Simulation summary

With r2SCAN+rVV10, we obtain for a gain peak (mostly the antisymmetric deformation of CH3 bonded to C; the lower in wavenumber of 2 such) in the infrared difference spectrum (after less before, reacting groups only, field normal to the surface, 20 cm-1 line width) of the step Si-H* + Hf(NEt2)4 → Si-Hf(NEt2)3* + HNEt2 on H-passivated Si(100)-2×1 surface made up of H–Si–Si–H dimers (1.2 nm² per periodic cell) (remark: not checked against measurements; the product may have lower forms) a per-cell gain in infrared absorption intensity, given as that of one equally tall line of 10 km/mol.
With DD-PBE0 on HSE06 geometries, we obtain for the Zn_{Al}–Zn_{Al} pair in α-Al2O3 (R-3c) (charge 0, spin 1, about Ci symmetry, nucleus: O with 3 Al at 1.83 to 1.94 Å and 1 Zn at 1.93 Å, 2.82 Å from the atom with the most spin, mean of 2 alike) (remark: HSE06, which gave the structure, may spread the hole too far) an isotropic hyperfine parameter a for ¹⁷O of -4.94 MHz, a ¹⁷O anisotropic HFCC A_aniso (A∥ = A_iso + 2A_aniso) of -5.28 MHz, an eQV_zz/h at the ¹⁷O nucleus of 2.93 MHz and a ∫(ρ↑ − ρ↓) dV over the atom's Voronoi cell of 0.058 electrons.
With RPBE, we obtain for diffusion of the pair of substitutional O and a vacancy on N sites along the Σ5 (001) twist grain boundary in rock-salt TiN (remark: not checked against measurements) an E_seg relative to the same defect in bulk TiN (negative = bound) of -1.62 eV.
Calculations on a surface O atom (bonded to H and Si, and to Mn of the adsorbate; donating an H bond to O; 0.3 Å below the adsorbate-free surface's top heavy atom) beside the adsorbed product of the step O-H* + Mn(MeCp)(CO)3 → O-Mn(CO)3* + MeCpH on α-cristobalite SiO2(101) with 4.9 single silanols per nm² (coverage 0.61 per nm²) with r2SCAN ΔSCF on r2SCAN+rVV10 geometries (remark: its lab check passed, but had no case like this; the product may have lower forms) yield an O 1s binding energy (referenced to the vacuum level of the adsorbate-free surface, calibrated to one measured line) of 538.73 eV, an O 1s binding energy shift relative to the substrate peak of 0.76 eV, an initial-state term of ΔEB(O 1s) relative to the substrate line of 0.71 eV and a final-state relaxation term in BE(O 1s) − BE(substrate O 1s) of 0.05 eV.
With HSE06 on r2SCAN geometries, we obtain for the 84 O atoms in In-Zn-O in the amorphous phase (In:Zn at. ratio 1:2) (sample 7, generated by quenching, no defect introduced) (remark: such values missed their lab check; a learned potential made the glass) an absolute oxygen-17 quadrupolar coupling C_Q averaged over all oxygen atoms of 2.58 MHz, an average magnitude of C_Q(¹⁷O) for the 7 O atoms bonded to 3 metals of 4.36 MHz, an average magnitude of C_Q(¹⁷O) for the 70 O atoms bonded to 4 metals of 2.44 MHz and an average magnitude of C_Q(¹⁷O) for the 7 O atoms bonded to 5 metals of 2.20 MHz.
With r²SCAN, we obtain for AlAs (F-43m) with a substitutional magnesium concentration of 1.4×10²¹ cm⁻³ (6.25% of the aluminum sublattice) (regular array of uncharged dopant atoms, r2SCAN-optimized cell of the undoped host, site point group -43m) (remark: not checked against measurements) a mean bond distance between the magnesium atom and its first neighbours of 2.557 Å, a Mg off-center displacement of 0.00 Å and a ⟨dNN⟩ of the replaced atom in the pure host of 2.459 Å.
Calculations on a F adatom on Os(0001) with r2SCAN+rVV10 (remark: this method missed its lab check on barriers) yield a lowest hopping diffusion barrier of 0.191 eV.
Calculations on the reaction Ge-Ge + HCl → Ge-Cl + H-Ge of one molecule with one Ge-Ge bond in GeSe glass (d(Ge–Ge) = 2.58 Å, site selected for a low-lying TS, attacked Ge (3 Se + 1 Ge), leaving Ge (1 Se + 2 Ge, at 93° and 97° to the bond)) with r2SCAN on r2SCAN+rVV10 geometries (remark: not checked against measurements; a learned potential made the glass) yield a pre-reactive complex energy relative to the separated reactants (free molecule and empty glass) of 0.61 eV.
Calculations on the gas-phase ligand exchange Cu(P(CH3)3)(acac) + SiH3N(CH3)2 → Cu(N(CH3)2)(P(CH3)3) + SiH3OC(CH3)(CHC(CH3)(O)) (acac: acetylacetonate) with ωB97X-D3(BJ) yield a Cu–N internuclear separation for the new bond in the first-listed product of 1.83 Å, a Mayer's bond order for the new copper-nitrogen bond in the first-listed product of 0.92 and a Cu Hirshfeld charge (first product) of 0.23 e.
Calculations on the reaction OH* + N2H4 → NHNH2* + H2O (surface group's replacement) on hydroxylated wurtzite ZnO(0001), OH_br density = 5.6 nm⁻² (br = bridging) (in-plane supercell area 1.08 nm²) with rev-vdW-DF2//r2SCAN+rVV10 (remark: not checked against measurements; a more strongly bound state lies off this path; the polar slab has an unscreened field) yield a precursor-state adsorption energy before reaction (negative = bound) of -1.42 eV.
Calculations on the B–vacancy complex in Ni (Fm-3m) (ferromagnetic phase, 8 Ni in the first coordination shell of B) with PBEsol on rescaled RPBE geometries (remark: not checked against measurements) yield a binding energy of interstitial boron to the vacancy excluding ZPE (positive for attraction) of 1.19 eV and an Eb(B–vacancy) for interstitial B (positive = attractive, incl. RPBE ZPE) of 1.26 eV.
With optB88-vdW//rev-vdW-DF2, we obtain for AlCpCl2 adsorbed on Al-terminated D023-ZrAl3(110) (remark: the same calculation in rev-vdW-DF2 missed its lab check on binding energies) a ΔG_ads (harmonic approximation, 200 °C, 10 Pa) of -0.98 eV, a ΔG_ads (harmonic approximation, 300 °C, 10 Pa) of -0.71 eV and a ΔG_ads (harmonic approximation, 400 °C, 10 Pa) of -0.44 eV.
With PBEsol at r2SCAN's lattice, we obtain for C on B's site next to interstitial H in BN (F-43m) (charge -2, C1 but nearly Cs symmetry, local vibrational mode: the 2nd highest of 3, a bend or wag of H across its bond to C) a harmonic frequency of 1565 cm-1.
With a collision-limit estimate on ωB97M-V//PBE0-D3(BJ), we obtain for the gas-phase reaction TiH(OMe)3 → Ti(OMe)3 + H (remark: not checked against measurements) a log10 of the upper limit to the high-pressure-limit rate constant (s⁻¹) at 200 °C of -9.6, a log10 of the upper limit to the high-pressure-limit rate constant (s⁻¹) at 300 °C of -4.9 and a log10 of the upper limit to the high-pressure-limit rate constant (s⁻¹) at 400 °C of -1.6.
Calculations on the band of the rock of CH3 bonded to N (mixed with the antisymmetric deformation of CH3 bonded to N; the highest in wavenumber of 3 such; 3 modes per cell) at the reacting site after the step O-H* + Hf(NMe2)4 → O-Hf(NMe2)3* + HNMe2 on Si0.5Ge0.5(100), with OH on each dimer's Si and H on its Ge, on alternate sides of the row (1.2 nm² cell) with GGA-PBEsol (remark: one random arrangement of the alloy; the product may have lower forms) yield an intensity-weighted average harmonic wavenumber of 1235 cm-1.
Calculations on an O atom (bonded to 3 In and 1 Zn; to 3 In without the defect; 1.71 Å from the defect) at interstitial H (charge +1; as a hydroxyl; nearest metals Zn at 2.3 Å, Zn at 2.4 Å, In at 2.7 Å, Zn at 2.9 Å and In at 2.9 Å) in In-Zn-O in the amorphous phase (In:Zn at. ratio 2:1) with r²SCAN (remark: such values missed their lab check; a learned potential made the glass) yield an oxygen-17 quadrupolar coupling C_Q of -1.34 MHz and an asymmetry ηQ of the quadrupole coupling tensor of 0.60.
With transition-state theory on PBEsol, we obtain for a single Pd atom adsorbed at an A-type, square-microfaceted step of Ru(0001) (remark: the same calculation in r2SCAN+rVV10 missed its lab check on barriers) a Γ_hop per path for step descent at 25 °C of 1.8 s⁻¹, a Γ_hop per path for step descent at 100 °C of 480 s⁻¹, a Γ_hop per path for step descent at 250 °C of 280000 s⁻¹ and a Γ_hop per path for step descent at 400 °C of 9.4e+06 s⁻¹.
Calculations on a Zn atom (bonded to 4 O; 3.38 Å from the defect) at interstitial H (charge -1; as a hydroxyl; nearest metals Zn at 2.0 Å, Zn at 2.3 Å, Zn at 2.5 Å, Zn at 2.5 Å and Zn at 2.8 Å) in In-Zn-O in the amorphous phase (In:Zn at. ratio 1:5) with r²SCAN (remark: such values missed their lab check; a learned potential made the glass; it may ionize in a larger cell; metals trap two of the electrons, and in HSE06 such forms are almost never as stable as charge +1) yield a ⁶⁷Zn quadrupole coupling constant (C_Q) of 24.3 MHz and an asymmetry ηQ of the quadrupole coupling tensor of 0.51.
With G0W0@ωB97X-D3(BJ)//ωB97X-D3(BJ), we obtain for gaseous AlMe2(OSiH3) (name: dimethyl(siloxo)aluminium) an ionisation energy of occupied level 1, counted from the highest, degenerate levels grouped of 10.3 eV.
Calculations on Mg on Ti's site next to interstitial H in rutile TiO2 (P42/mnm) (charge 0, spin 1/2, about C1 symmetry, nucleus: Mg with 6 O at 2.02 to 2.09 Å, part of the defect, 2.09 Å from the atom with the most spin) with HSE (remark: this charge is never the stable one; the isotropic part lacks core polarization) yield a ²⁵Mg A-tensor eigenvalue closest to zero of 1.54 MHz, a ²⁵Mg HFC principal component Aii (middle in magnitude) of 2.33 MHz and a largest-magnitude principal value of the ²⁵Mg hyperfine tensor of 2.39 MHz.
Calculations on an extra P atom in amorphous Hf41Si11N48 (relaxed from the largest voids, mean over sites) with RPBE on r2SCAN geometries (remark: the same calculation in r2SCAN missed its lab check; a learned potential made the glass; the electronic state varies in some hops; single hops understate the barrier to diffusion) yield a minimum single-hop barrier of 1.55 eV and a solution energy at the saddle point of the lowest-barrier hop, relative to bulk P of 0.94 eV.
With RPBE, we obtain for Mo at the coincidence interface of Rh(111) with bcc Ta(110) (one solute atom per 0.75 nm², with Ta strained -0.4% and -2.4% to fit a 6:5 surface-cell match at 19.5° rotation) (remark: the same calculation in r2SCAN missed its lab check; an idealized interface, with no sites tried inside the Ta; the conductor would break within itself first) a change in ideal work of separation per segregant atom, Rice-Wang thermodynamic model, segregant on the Ta fracture surface (negative if embrittling) of 1.96 eV.
With r2SCAN on HSE06 geometries, we obtain for F on O's site next to Ge on La's site in hexagonal La2O3 (P-3m1) (charge -1, spin 1/2, on the O site with 4 La at a mean 2.39 Å, about C1 symmetry, nucleus: O with 3 La at 2.25 to 2.34 Å, 2.65 Å from the atom with the most spin) (remark: this charge is never the stable one; in a test radical the isotropic part was over 25% off the all-electron value) an isotropic hyperfine parameter a for ¹⁷O of -11.3 MHz and a ¹⁷O anisotropic HFCC A_aniso (A∥ = A_iso + 2A_aniso) of -6.35 MHz.
Calculations on the Sc_{Hf}–Sc_{Hf} pair in HfO4Zr (Pc) (polar orthorhombic phase, Hf and Zr in alternate (001) planes, charge -1, spin 1/2, about C1 symmetry, nucleus: Sc with 7 O at 2.11 to 2.31 Å, part of the defect, 2.15 Å from the atom with the most spin) with r2SCAN on HSE06 geometries (remark: this charge is never the stable one) yield a ∫(ρ↑ − ρ↓) dV over the atom's Voronoi cell of -0.013 electrons.
With TASK on r2SCAN+rVV10 geometries, we obtain for Nb-substituted 2H-MoS2 (P63/mmc, 3.12% of Mo replaced, N_Nb = 5.8×10²⁰ cm⁻³) (bulk layered compound, periodic impurities in the neutral charge state, lattice vectors from r2SCAN+rVV10 before doping, SOC off) (remark: the same calculation in HSE06 missed its lab check) a hole conductivity effective mass of 0.825 m_0 and a bare plasma energy of 0.981 eV.
Calculations on the aqueous cleavage of the Si-Si bond of SiH(OSiH3)(SiH3)-SiH3 (a cluster model of silicon's native oxide) by OH⁻ with N(CH3)4⁺ (3 extra explicit H2O, [preassociated etchant] = 1 M, associative mechanism) with r2SCAN-D4/SMD//B3LYP-D4 (remark: this method missed its lab check) yield a G_rel of the reactant complex (RC) at 25 °C, with the infinitely separated reactants set to zero of 25.2 kJ/mol, a relative Gibbs energy of intermediate 1 (adduct, 25 °C, separated reactants = 0) of 7.3 kJ/mol, a Gibbs free energy ΔG at 25 °C of the second transition state, in which the Si–Si bond breaks, referenced to infinitely separated reactants of 17.4 kJ/mol, a relative Gibbs energy ΔG of INT2 (bond cleaved, incoming group bound to the central atom, 25 °C, separated reactants as zero) of 0.1 kJ/mol and a G(product complex) − G(separated reactants) at 25 °C of -101.9 kJ/mol.
Calculations on vacant O site near the boundary between non-crystalline ZrO2 and non-crystalline SiO2 (interface 2, depth 0.3 Å into a-SiO2, CN(Si) = 1, CN(Zr) = 2) with HSE (remark: one site in one model; includes a wider rearrangement of the stack; this method missed its lab check; includes rebonding) yield a mass-weighted displacement ΔQ between charge states +2 and 0 of 15.0 amu^½ Å.
With LAK on r2SCAN geometries, we obtain for an O atom (bonded to 3 Ga and 1 Zn; to 2 Ga and 1 Zn without the defect; 2.45 Å from the defect) at interstitial H (charge -1; as H on metal; nearest metals Ga at 1.8 Å, Zn at 1.8 Å, Zn at 2.8 Å, In at 2.9 Å and Ga at 3.1 Å) in amorphous phase of In-Ga-Zn-O with 1:3:2 cation stoichiometry (remark: such values missed their lab check; a learned potential made the glass; usually not the lowest form at this charge) an oxygen-17 quadrupolar coupling C_Q of 3.53 MHz.
Calculations on the C_{O}–Ti_{Hf} pair in monoclinic HfO2 (P21/c) (charge +1, spin 1/2, on the O site with 3 Hf at a mean 2.08 Å, about C1 symmetry, nucleus: Ti with 1 C at 1.96 Å and 6 O at 1.99 to 2.23 Å, part of the defect, 1.96 Å from the atom with the most spin) with HSE (remark: transition-metal guests' couplings missed their lab check; this charge is never the stable one; much of the isotropic part may be the PAW potential's error; the orbital term is left out, and may be large) yield a smallest-magnitude principal value of the ⁴⁷Ti hyperfine tensor of 1.57 MHz, an intermediate-magnitude principal value of the ⁴⁷Ti hyperfine tensor of -1.99 MHz, a principal value of A(⁴⁷Ti) with the largest magnitude of 7.44 MHz and a core-polarization (CP) term of the ⁴⁷Ti contact hyperfine interaction of 3.97 MHz.
Calculations on the reaction P-O + CH3OH → P-OCH3 + H-O of one molecule with one P-O bond in phosphosilicate glass with one P to eight Si (modelled as Si32P4O74) (at one 1.58 Å bond picked as typical, with the attacked P bonded to 4 O, and the leaving O to 2 P at an angle of 132° to the bond) with PBE0-D3(BJ) on r2SCAN+rVV10 geometries (remark: the glass is a bond-switching model) yield a calculated electronic gap of the cell at k = 0 before the gas molecule enters of 7.79 eV, a calculated zone-centre energy gap of the cell before the neighbouring molecule reacts of 6.99 eV and a calculated Γ-point band gap of the product supercell of 7.52 eV.
Calculations on thermal ALD of Mo on Mo(111) from MoF6, then Si2H6 (doses: 10 Pa for 2 s then 100 Pa for 10 s, with 5 s purges) with a mean-field microkinetic model on RPBE//rev-vdW-DF2 (worse than guessing on published processes) (remark: this model missed its lab check; some by-products' volatility is assumed; saturation is unsure, as dense layers rebuild the surface) yield a low-temperature edge of the ALD window for temperatures scanned from 50 to 400 °C of 225 °C and an ALD process window, max. temperature (50–400 °C scanned) of 225 °C.
Calculations on nitrogen vacancy near the interface of (0001)-oriented GaN with HfO2 (1.5 Å deep in GaN from interface 1, the Ga-polar (0001) face of GaN in contact with HfO2, 4-fold Ga coordinated) with r²SCAN (remark: one site in one model; a metastable level in HSE06; the defect moves or rebonds away from this site; includes a wider rearrangement of the stack; not converged with the cell's size; the same calculation in HSE06 missed its lab check) yield a +3/+2 CTL relative to the GaN VBM of 1.20 eV.